DFT results

formula & space group & case & theory & remark & result \\
\hline
β-Ga2O3 & C2/m & Li on Ga's site, on the Ga site with 6 O neighbours at a mean 2.00 Å, net spin 1 μB at charge -1 and 0 μB at charge -2, in a metastable form at charge -1 & HSE & - & E(-1/-2) - E_VBM 1.36 eV; E_CBM - E(-1/-2) 2.85 eV \\
3C-CSi & - & interstitial Si, lowest-energy structure taken separately for each charge & DD-r2SCAN & the spin is unsure; not checked against measurements & E(+3/+2) - E_VBM 2.05 eV; dε(+3/+2)/dP, referenced to the VBM -3 meV/GPa; linear pressure coefficient of E_CBM − ε(+3/+2) 1 meV/GPa \\
bixbyite In2O3 & Ia-3 & C on In's site, on the 24d site with 6 O neighbours at a mean 2.19 Å & HSE06 + a hydrogenic model with r2SCAN's band mass & the host's gap may be too narrow; this method missed its lab check & E(+1/0) - E_VBM 2.58 eV; E_CBM - E(+1/0) 0.03 eV \\
monoclinic HfO₂ & P2₁/c & vanadium at the Hf position, total magnetization (μB): 1 for q = +2, 0 for q = +1 & HSE & the same atoms are lower as another defect; the host itself traps this carrier about as well & E(+2/+1) - E_VBM 0.32 eV; E_CBM - E(+2/+1) 5.40 eV \\
interstitial Ni inside the layer in free-standing monolayer 2H-WSe2 & - & - & r2SCAN+rVV10+SOC & the same atoms are lower as another defect; such values missed their lab check & E(0/-1) - E_VBM 1.52 eV; E_CBM - E(0/-1) -0.11 eV; (0/-1) charge transition level relative to the vacuum level -3.57 eV \\
substitutional Nb on the Zr site in freestanding 1T-ZrSe₂ monolayer & - & - & r2SCAN+rVV10 & such values missed their lab check & E(+1/0) - E_VBM 0.37 eV; E_CBM - E(+1/0) 0.47 eV; (+1/0) charge transition level relative to the vacuum level -5.62 eV; E(0/-1) - E_VBM 0.76 eV; E_CBM - E(0/-1) 0.08 eV; (0/-1) charge transition level relative to the vacuum level -5.23 eV \\
C & Fd3̄m & substitutional Sb, total magnetization (μB): 0 for q = +1, 1 for q = 0 & DD-r2SCAN & - & E(+1/0) - E_VBM 5.29 eV; E_CBM - E(+1/0) 0.29 eV \\
ordered Ge₀.₂₅Si₀.₇₅ & P4̄m2 & Au at the Ge position, alloy with an ordered atomic arrangement & G0W0@r2SCAN + r2SCAN relaxation energies & spin-orbit coupling matters here, and is left out; less sure for a partly filled d or f shell; not converged with the cell's size; not checked against measurements & E(+1/0) - E_VBM 0.30 eV; E(0/-1) - E_VBM 0.64 eV \\